Calculations on HfZrCN in R3m, No. 160 with DFT-LDA yield a cell length a of 3.223 Å and a unit-cell parameter c of 15.80 Å.
With DFT (PBE), we obtain for an arsenic-on-sulfur substitution in ordered ZnS₀.₅Se₀.₅ in Pmn2₁, No. 31 (doped with 25% arsenic) a cell length a of 3.980 Å, a lattice parameter b of 7.800 Å, a unit-cell parameter c of 5.704 Å, a doped-site bond distance d_avg, averaged over the 4 nearest neighbours of 2.430 Å and a volumetric strain based on volume per atom of 1.774 %.
With r2SCAN meta-GGA, we obtain for ordered Ta₀.₇₅Nb₀.₂₅C in P-6m2, No. 187 a cell length a of 3.699 Å and a unit-cell parameter c of 8.844 Å.
Calculations on SiO2 in P1 with DFT (PBEsol) yield a cell length a of 4.923 Å, a lattice parameter b of 7.091 Å and a unit-cell parameter c of 7.097 Å.
With DFT (PBE), we obtain for TiVO4 in Cmmm a cell length a of 6.513 Å, a lattice parameter b of 6.573 Å, a unit-cell parameter c of 2.901 Å, a D_calc of 4.353 g/cc, a mean nearest-neighbour (NN) spacing of 1.934 Å and a shortest interatomic distance d_min of 1.925 Å.
Calculations on In substituting for Cd in Cd3ZnS4 in P-43m (1 in 12) with DFT-LDA yield a cell length a of 5.678 Å, a doped-site bond distance d_avg, averaged over the 4 nearest neighbours of 2.507 Å and a volumetric strain based on volume per atom of 1.208 %.
Calculations on Al₂GeSiO₇ in Cm, No. 8 with DFT (PBEsol) yield a cell length a of 6.352 Å, a lattice parameter b of 7.838 Å, a unit-cell parameter c of 4.925 Å, a D_calc of 3.833 g/cc, a mean nearest-neighbour (NN) spacing of 1.705 Å and an interaxial angle β in the conventional cell of 109.6 deg.
Calculations on a manganese-on-chromium substitution in cuprous chromite in C2/m, No. 12 (1 in every 8 substituted) with DFT (PBEsol) yield a cell length a of 4.936 Å, a lattice parameter b of 2.978 Å, a unit-cell parameter c of 5.964 Å, a doped-site bond distance d_avg, averaged over the 6 nearest neighbours of 2.007 Å and a volumetric strain based on volume per atom of 0.625 %.
With DFT (PBE), we obtain for Cd substituting for Zn in MgZnGe2O6 in R3 (1 in 4) a cell length a of 5.050 Å, a unit-cell parameter c of 14.15 Å, a doped-site bond distance d_avg, averaged over the 3 nearest neighbours of 2.163 Å and a volumetric strain based on volume per atom of 1.953 %.
With DFT (PBEsol), we obtain for a vanadium-on-iron substitution in FeAu₇ in I4/mmm, No. 139 (1 in every 4 substituted) a cell length a of 5.712 Å, a unit-cell parameter c of 8.149 Å, a doped-site bond distance d_avg, averaged over the 12 nearest neighbours of 2.878 Å and a volumetric strain based on volume per atom of 0.389 %.
With DFT (PBEsol), we obtain for Ba₃ZrNb₂O₉ in P-3m1, No. 164 a cell length a of 5.810 Å and a unit-cell parameter c of 7.112 Å.
Calculations on Al2BP3 in I-4m2 with DFT (PBEsol) yield a cell length a of 3.597 Å, a unit-cell parameter c of 16.05 Å, a D_calc of 2.522 g/cc, a mean nearest-neighbour (NN) spacing of 2.203 Å and a shortest interatomic distance d_min of 2.090 Å.
Calculations on ordered Cd₀.₅Hg₀.₅Te in R3m, No. 160 with DFT (PBEsol) yield a cell length a of 4.604 Å, a unit-cell parameter c of 22.50 Å, a D_calc of 6.853 g/cc, a mean nearest-neighbour (NN) spacing of 2.815 Å and a shortest interatomic distance d_min of 2.814 Å.
Calculations on ordered Ta₀.₅Nb₀.₅P in Imm2, No. 44 with DFT (PBEsol) yield a cell length a of 3.311 Å, a lattice parameter b of 3.321 Å and a unit-cell parameter c of 11.28 Å.
Calculations on ordered Ga₀.₈Al₀.₂P in Cm, No. 8 with DFT-LDA yield a cell length a of 6.622 Å, a lattice parameter b of 3.824 Å and a unit-cell parameter c of 15.74 Å.
Calculations on a chlorine-on-selenium substitution in silicon diselenide in C2/c, No. 15 (1 in every 24 substituted) with PBE+D3(BJ) yield a cell length a of 11.22 Å, a lattice parameter b of 5.748 Å, a unit-cell parameter c of 5.823 Å, a doped-site bond distance d_avg, averaged over the 2 nearest neighbours of 2.337 Å and a volumetric strain based on volume per atom of -1.043 %.
Calculations on a phosphorus-on-silicon substitution in Ge₂SiC in R3m, No. 160 (1 in every 7 substituted) with DFT-LDA yield a cell length a of 3.537 Å, a unit-cell parameter c of 17.57 Å, a mean distance between the dopant and the closest atom of 1.832 Å and a volumetric strain based on volume per atom of -0.062 %.
With r2SCAN meta-GGA, we obtain for WMo₂ in I4/mmm, No. 139 a cell length a of 3.160 Å, a unit-cell parameter c of 9.481 Å, a D_calc of 13.18 g/cc, a mean nearest-neighbour (NN) spacing of 2.737 Å and a shortest interatomic distance d_min of 2.736 Å.
With DFT (PBEsol), we obtain for ZrSiO4 in F-43m a cell length a of 8.252 Å.
Calculations on CaHfCu₇Hg₃ in Pm, No. 6 with DFT (PBEsol) yield a cell length a of 4.949 Å, a lattice parameter b of 4.088 Å, a unit-cell parameter c of 9.700 Å and an interaxial angle β in the conventional cell of 95.33 deg.
Calculations on an iodine-on-tellurium substitution in magnesium telluride in F-43m, No. 216 (1 in every 16 substituted) with DFT (PBE) yield a cell length a of 6.555 Å, a doped-site bond distance d_avg, averaged over the 4 nearest neighbours of 3.049 Å and a volumetric strain based on volume per atom of 2.195 %.
Calculations on IrPt₂Ni₅Si₈ in Pm, No. 6 with DFT (PBEsol) yield a cell length a of 7.793 Å, a lattice parameter b of 3.410 Å and a unit-cell parameter c of 7.795 Å.
Calculations on a zinc-on-gallium substitution in InGaAlP₃ in P3m1, No. 156 (1 in every 4 substituted) with DFT (PBE) yield a cell length a of 3.980 Å, a unit-cell parameter c of 9.854 Å, a doped-site bond distance d_avg, averaged over the 4 nearest neighbours of 2.407 Å and a volumetric strain based on volume per atom of -0.451 %.
With DFT (PBEsol), we obtain for an antimony-on-tin substitution (site 2 of 2) in ordered Sn₀.₇₅Ge₀.₂₅O₂ in Immm, No. 71 (1 in every 6 substituted) a cell length a of 6.313 Å, a lattice parameter b of 6.673 Å, a unit-cell parameter c of 6.661 Å, a doped-site bond distance d_avg, averaged over the 6 nearest neighbours of 2.054 Å and a volumetric strain based on volume per atom of 1.555 %.